[RPBE//r2SCAN+rVV10] initially bare rutile TiO2(110), after replacing 3.5 O per nm² by 2 Cl each, reaction O(surface) + Cl2(g) → 2 Cl(surface) + 1/2 O2(g), 1.15 nm² cell (remark: not checked against measurements; sensitive to the slab's thickness): average reaction energy from zero to this coverage = 0.47 eV
[transition-state theory on ωB97M(2)//PBE0-D3(BJ)] gas-phase reaction PH2(NEt2) → PH2(NHEt) + C2H4 (remark: not checked against measurements): common logarithm of the unimolecular rate coefficient in the high-pressure limit (s⁻¹), 200 °C = -18.6, common logarithm of the unimolecular rate coefficient in the high-pressure limit (s⁻¹), 300 °C = -13.0, common logarithm of the unimolecular rate coefficient in the high-pressure limit (s⁻¹), 400 °C = -9.0
[HSE06 ΔSCF on r2SCAN geometries] rutile SnO2, substitutional In on the Sn site (In_Sn), charge -1, atom: O with 2 Sn at 2.01 to 2.03 Å and 1 In at 2.15 Å, 2.1 Å from the defect (remark: such values missed their lab check): O 1s core-level binding energy shift from the defect-free crystal = -0.80 eV
[PBEsol (partly with r2SCAN force constants) + T-matrix and Boltzmann transport] 3C-SiC in F-43m, interstitial Cl, charge +1, no free-carrier scattering (remark: the same calculation in r2SCAN missed its lab check on dopants that give free carriers; the defect's scattering is probably a little low; may not be converged in the phonon mesh; from a small supercell, whose images affect the defect strongly): defect concentration for a 10% reduction in lattice thermal conductivity at 300 K = 3.6e+18 cm^-3, defect concentration for a 50% reduction in lattice thermal conductivity at 300 K = 7.2e+19 cm^-3
[DD-RSH-CAM] zincblende GaP, interstitial Fe (Fe_i) (remark: a lower state may be missing; a less sure level; this method missed its lab check on levels): zero-phonon line for electron capture in charge state +2 = 1.24 eV, lattice reorganization energy λ (e⁻ capture, initial q = +2) = 0.16 eV, average phonon energy ⟨ħω⟩ for electron trapping at a defect of charge +2 = 29 meV, lower-bound estimate of the Huang–Rhys parameter S for electron trapping in charge state +2 = 5.5, classical electron capture barrier for charge state +2 = 1.81 eV, PL peak position for radiative electron capture by the +2 charge state = 1.08 eV
[transition-state theory on HSE06-D3(BJ)//r2SCAN+rVV10] hydroxylated monoclinic ZrO2(-111), with 4.5 bridging OH per nm², reaction C6H11* + H2O → C6H12O + H* at a full inhibitor layer of 3-hexyne (bound by hexyne + H* → C6H11*; 3.0 per nm²), 1.33 nm² cell, gas at 10 Pa (remark: r2SCAN+rVV10 missed its lab check on layers' densities and losses; a higher saddle may lie on the way; with estimated vibrations): log10 of the forward rate constant from the adsorbed state (s⁻¹) at 250 °C = -13.8
[ωB97M-V//ωB97X-D3(BJ)] gaseous InH2(OMe), name: dihydrido(methoxo)indium: proportion of O 2p character in the vertically ionised molecular orbital = 75 %, proportion of H 1s character in the vertically ionised molecular orbital = 13 %, proportion of C 2p character in the vertically ionised molecular orbital = 5 %, proportion of In 5p character in the vertically ionised molecular orbital = 4 %, r_rms of the orbital vacated on vertical ionisation = 1.3 Å
[transition-state theory on HSE06-D3(BJ)//r2SCAN+rVV10] methylated amorphous SiO2 (a model of SiOCH), with 2.8 Si-CH3 and 1.4 OH per nm², reaction [C4H11O3Si]* + Ru(tmm)(CO)3 → [C4H11O3Si]Ru(tmm)(CO)2* + CO (Ru(tmm)(CO)3 = tricarbonyl(trimethylenemethane)ruthenium) at a full inhibitor layer of butyltrihydroxysilane (bound by Si(nBu)(OH)3 → SiC4H11O3* + H*; 2.8 per nm²), 1.45 nm² cell, gas at 10 Pa (remark: not checked against measurements; one patch of a glass that a learned potential made; the slab may have a lower form; with estimated vibrations): Arrhenius desorption energy E_des of the gaseous product, T = 250 °C = 0.13 eV, log10 k in s⁻¹ for the product desorption step at 250 °C = 12.8
[RPBE//rev-vdW-DF2] reaction Ir(acac)(CO)2(g) + 1/2 BH3(g) → Ir(s) + 1/2 BH2OC(CH3)(CHC(CH3)(O))(g) + 2 CHCOH(g) + 1/2 CO2(g), acac: acetylacetonate (remark: this method missed its lab check, putting depositions too far uphill): reaction energy (electronic) = 4.23 eV, Gibbs free energy change at 200 °C for gaseous reactants and products each at 1 bar = 2.93 eV, Gibbs free energy change at 300 °C for gaseous reactants and products each at 1 bar = 2.68 eV, Gibbs free energy change at 400 °C for gaseous reactants and products each at 1 bar = 2.43 eV
[r2SCAN + Boltzmann transport with a constant mean free path] B1 ScS, after r2SCAN structural relaxation (remark: this method missed its lab check): 1/(e·abs(mean RH)) at 295 K = 3.55 ×10²² cm⁻³, 295 K Hall mobility per nm of MFP = 2.04 cm² V⁻¹ s⁻¹
[rev-vdW-DF2//r2SCAN+rVV10] Si(001)-2×1 surface with a single subsurface P atom beneath the reactive site, otherwise clean, reaction SiH2* → SiH* + H* (decomposition of an adsorbed fragment; the group's H moves to a surface Si atom that is bonded to its site) bridging neighbouring atoms of two dimers in one row (Si and Si), surface supercell of 2.36 nm² (remark: not checked against measurements): energy of reaction = 0.10 eV, reaction energy into the product at the optimal site identified = -0.30 eV
[ωB97X-D3(BJ)] gaseous HfCp(OMe)3, name: (cyclopentadienyl)trimethoxohafnium: Hirshfeld atomic charge of Hf = 0.73 e, Hirshfeld partial charge on the cyclopentadienyl (Cp) ligand = -0.03 e, Hirshfeld q(OMe) per ligand = -0.23 e
[r2SCAN-D4//ωB97X-D3(BJ)] gaseous Si(tBu)F3, name: (tert-butyl)trifluorosilane (remark: not checked against measurements; the ion is at best metastable): anion vertical detachment energy = 1.66 eV
[r2SCAN-D4//ωB97X-D3(BJ)] H-loss channel forming IrF3⁻ in DEA to gaseous IrHF3 (remark: not checked against measurements; a ground state's spin is unsure): minimum energy thermochemically required for the reaction at 0 K = -0.23 eV
[transition-state theory on rev-vdW-DF2//r2SCAN+rVV10] bare tungsten(110), reaction TaCl5 → TaCl4* + Cl* at a full inhibitor layer of (dimethylamino)trimethylsilane (bound by SiMe3(NMe2) → SiC5H14N* + ½ H2; 2.0 per nm²), surface cell area 1.48 nm², p = 10 Pa (remark: not checked against measurements; from a constrained structure, not a true saddle; the inhibitors move aside, over an unknown barrier; the top may be a constrained point on the way into the layer; with estimated vibrations): Arrhenius parameter Ea for the rate constant from the adsorbed state at 400 °C = 0.27 eV, log10 of the forward rate constant from the adsorbed state (s⁻¹) at 400 °C = 11.6, log10 of the rate constant of the reverse reaction in s⁻¹ at 400 °C = -6.5, log10 of the reactive sticking probability at 400 °C = -2.9
[r2SCAN-D4//ωB97X-D3(BJ)] gaseous Ir(OH)2, name: dihydroxoiridium (remark: not checked against measurements; a ground state's spin is unsure): vertical ionisation energy (VIE) = 9.03 eV, first adiabatic ionization energy = 8.57 eV, EA_v = 1.39 eV, adiabatic electron affinity (AEA) = 1.74 eV
[LDA on r2SCAN+rVV10 geometries] free-standing HfO2 slab (parent phase: polar orthorhombic Pca21, orientation: (010), cation layers: 6), polar c axis, coverage of 3 H2O per 26 Å² on each face (remark: the same calculation in r2SCAN+rVV10 missed its lab check): E_surf (mean of both faces, relative to the crystal and free H2O at 0 K) = -1.07 J m⁻², adsorption energy per H2O relative to the bare film (negative if favorable) = -1.753 eV
[PBEsol ΔSCF on r2SCAN+rVV10 geometries] Si0.5Ge0.5(100), with OH on each dimer's Si and H on its Ge, on alternate sides of the row, Cl atom (bonded to Mo; one of 2 alike) of intact adsorbed MoO2Cl2, coverage 0.82 per nm² (remark: not checked against measurements; one random arrangement of the alloy; at best metastable, as a reacted form is lower; less sure, as electrons probably drifted into a level that the hole pulls down): Cl 2p3/2 core-level shift with respect to Mo-bound Cl in gaseous MoO2Cl2 = -2.56 eV
[PBE0-D3(BJ)//ωB97X-D3(BJ)] gaseous TeS, name: tellurium monosulfide (remark: not checked against measurements): vertical ionisation energy (VIE) = 8.78 eV, first adiabatic ionization energy = 8.77 eV, EA_v = 1.81 eV, anion vertical detachment energy = 2.02 eV
[LAK ΔSCF on r2SCAN geometries] amorphous InGaZnO4 (a-InGaZnO4), O atom (neighbours Ga at 1.81 Å (which has 4 O), In at 2.14 Å (5 O), In at 2.60 Å (6 O); 2.55 Å from the defect) at interstitial H (charge -1; as H on metal; nearest metals Ga at 1.6 Å, In at 2.1 Å, In at 2.7 Å, Zn at 3.3 Å and In at 3.4 Å) (remark: not checked against measurements; a learned potential made the glass; usually not the lowest form at this charge; without the cell's charged background, about 0.2 eV higher per unit of positive charge): O 1s binding energy relative to the average for oxygen in the defect-free film = -0.85 eV
[CCSD(T)//ωB97X-D3(BJ)] H-loss channel forming CHFBr⁻ in DEA to gaseous CH2FBr (remark: not checked against measurements): minimum energy thermochemically required for the reaction at 0 K = 2.84 eV
[LAK on r2SCAN geometries] a-In-Zn-O (cation ratio In:Zn = 1:5), Zn atom (neighbours O at 1.86, 1.93 and 1.96 Å; nearest metal Zn at 2.85 Å; 3.99 Å from the defect) at interstitial H (charge +1; as a hydroxyl; nearest metals Zn at 2.3 Å, Zn at 2.4 Å, Zn at 2.4 Å, Zn at 2.5 Å and Zn at 2.9 Å) (remark: such values missed their lab check; a learned potential made the glass; includes a lasting rearrangement of the glass): C_Q(⁶⁷Zn) = 51.2 MHz, quadrupolar asymmetry = 0.39
[transition-state theory on optB88-vdW//r2SCAN+rVV10] TiN(100) (clean surface), reaction Mo(MeCp)(CO)2(NO) → O* + C8H7MoNO2* (Mo(MeCp)(CO)2(NO) = dicarbonyl(methylcyclopentadienyl)(nitrosyl)molybdenum), surface cell area 1.16 nm², p = 10 Pa (remark: r2SCAN+rVV10 missed its lab check on sticking probabilities): log10 of the net turnover frequency in s⁻¹ at 150 °C, neglecting competing reactions = 4.2, log10 of the net turnover frequency in s⁻¹ at 250 °C, neglecting competing reactions = 4.2, log10 of the net turnover frequency in s⁻¹ at 350 °C, neglecting competing reactions = 4.1, log10 of the net turnover frequency in s⁻¹ at 450 °C, neglecting competing reactions = 4.1
[LDA] Sc-substituted AlN in the rocksalt structure (Sc cation-site fraction 25%), σ = 0, single SQS configuration, Al36Sc12N48 (remark: the same calculation in r2SCAN+rVV10 missed its lab check): E − Ewz = -2.6 meV per formula unit
[r²SCAN] a-In-Ga-O (cation ratio In:Ga = 1:2), O atom (bonded to 1 In and 3 Ga; 3.27 Å from the defect) at an O vacancy (charge +2; the missing O was bonded to 1 In and 2 Ga; nearest metals Ga at 1.7 Å, Ga at 1.9 Å, In at 2.2 Å, In at 3.2 Å and Ga at 3.5 Å) (remark: such values missed their lab check; a learned potential made the glass): ¹⁷O C_Q = -2.21 MHz, quadrupolar asymmetry = 0.54
[rev-vdW-DF2//r2SCAN+rVV10] Cu2O(100) surface bearing 5.6 bridging OH groups per nm², representing the native oxide of copper, reaction Ru(tmm)(CO)3 → Ru(tmm)(CO)2* + CO (Ru(tmm)(CO)3 = tricarbonyl(trimethylenemethane)ruthenium), supercell area of 1.43 nm² (remark: r2SCAN+rVV10 missed its lab check on barriers; the saddle may be that of another motion): surface reaction barrier starting from the adsorbed state = 1.48 eV, ΔE‡ relative to the separated reactants = 0.92 eV
[r2SCAN+rVV10] OSG (SiCOH) with one methyl group per Si atom (modeled as Si22C22O33H66), reaction Si-CH3 + NH3 → Si-NH2 + CH4 of one molecule with one Si-CH3 bond, lowest value found among bonds of this type (remark: barely checked against measurements; the glass is a bond-switching model; probably about 0.2 eV too low, to judge by coupled cluster on molecules; the molecule may have easier ways to react): relative TS energy ΔETS (w.r.t. the gas-phase reactant and guest-free glass) = 1.67 eV
[r²SCAN] amorphous In-Ga-Zn-O (In:Ga:Zn = 3:2:1), In atom (neighbours O at 2.11, 2.12, 2.12 and 2.18 Å; nearest metal In at 3.17 Å; 3.79 Å from the defect) at an O vacancy holding one H (charge 0; as H on metal; the missing O was bonded to 1 In, 1 Ga and 1 Zn; nearest metals Zn at 1.9 Å, Ga at 1.9 Å, In at 2.2 Å, Ga at 3.3 Å and Ga at 3.8 Å) (remark: a learned potential made the glass; this form is never the stable one in HSE06): site-projected s spin magnetisation (PAW sphere) = 0.060 electrons, p-orbital spin population in the atom's PAW sphere = 0.040 electrons, atomic d spin population ρd within the PAW radius = 0.009 electrons
[scalar-relativistic r2SCAN] an isolated pair of neutral P and Hf atoms, lowest electronic state found, the interaction energy over the bare nuclei's repulsion (remark: not checked against measurements): screening function Φ(R = 0.25 Å) = 0.162, screening function Φ(R = 0.3 Å) = 0.123, screening function Φ(R = 0.35 Å) = 0.0961, screening function Φ(R = 0.4 Å) = 0.0763, screening function Φ(R = 0.45 Å) = 0.0610, screening function Φ(R = 0.5 Å) = 0.0488
[PBEsol + Boltzmann transport with a constant mean free path] ZrPtGa in P-62m, hexagonal, after r2SCAN structural relaxation (remark: the same calculation in r2SCAN missed its lab check; so anisotropic that a polycrystal's value can lie far from the mean; numerically unsure, as it hardly conducts in one direction): ordinary RH (B ∥ a, B → 0, 295 K) = 0.165 ×10⁻¹⁰ m³/C, low-field ordinary Hall coefficient RH at 295 K for B ∥ c = -9.46 ×10⁻¹⁰ m³/C, direction-averaged initial slope dρ_H/dB of the ordinary Hall resistivity at 295 K (negative if electron-like) = -3.04 ×10⁻¹⁰ m³/C
[r2SCAN+rVV10] bis(1,4-di-tert-butyl-1,4-diazabutadiene)cobalt adsorbed on hydroxylated α-Al2O3(0001), with 15.3 bridging OH per nm², coverage 0.73 per nm², intact: energy cost of deforming the surface to its adsorbed geometry = 0.02 eV, adsorbate deformation energy = 0.07 eV, ΔE_int of the deformed adsorbate and slab = -1.15 eV, non-local dispersion part of the adsorption energy = -0.83 eV
[r²SCAN] (221)[1-10] STGB in β-Sn (remark: not checked against measurements; r2SCAN puts another bulk phase lower; the work of separation may be too high; the boundary is a wide layer): work of separation into two free surfaces = 0.80 J m⁻²